Computed values

According to HSE06 hybrid DFT, interstitial Mo in monoclinic HfO2 [P21/c] (charge +2, spin 1, about Ci symmetry, nucleus: O with 4 Hf at 2.16 to 2.30 Å, 3.12 Å from the atom with the most spin, mean of 2 alike) (remark: the ground state is unsure) has an isotropic ¹⁷O hyperfine coupling a of -3.32 MHz, an axial ¹⁷O hyperfine coupling b (A∥ = a + 2b) of -1.55 MHz, a quadrupole coupling eQVzz/h of ¹⁷O of -0.80 MHz, a field-gradient asymmetry η of 0.86, a net spin on the atom (in its Voronoi cell) of 0.022 electrons and a net s spin on the atom (in its PAW sphere) of 0.001 electrons. According to HSE06 hybrid DFT, the point defect Cu_i in α-quartz silica (charge +2, spin 1/2, about C1 symmetry, nucleus: O with 2 Si at 1.68 to 1.69 Å and 1 Cu at 1.89 Å, 1.89 Å from the atom with the most spin, mean of 2 alike) has an isotropic ¹⁷O hyperfine coupling a of -29.3 MHz, an axial ¹⁷O hyperfine coupling b (A∥ = a + 2b) of -10.8 MHz, a quadrupole coupling eQVzz/h of ¹⁷O of 5.41 MHz, a field-gradient asymmetry η of 0.48, a net spin on the atom (in its Voronoi cell) of 0.055 electrons and a net s spin on the atom (in its PAW sphere) of 0.004 electrons. According to HSE06 hybrid DFT, the point defect Cu_i in α-alumina [R-3c] (charge +3, spin 1, about S6 symmetry, nucleus: O with 4 Al at 1.91 to 2.12 Å and 1 Cu at 1.92 Å, 1.92 Å from the atom with the most spin, mean of 6 alike) has an isotropic ¹⁷O hyperfine coupling a of -18.6 MHz, an axial ¹⁷O hyperfine coupling b (A∥ = a + 2b) of -14.9 MHz, a quadrupole coupling eQVzz/h of ¹⁷O of -3.46 MHz, a field-gradient asymmetry η of 0.84, a net spin on the atom (in its Voronoi cell) of 0.156 electrons and a net s spin on the atom (in its PAW sphere) of 0.006 electrons.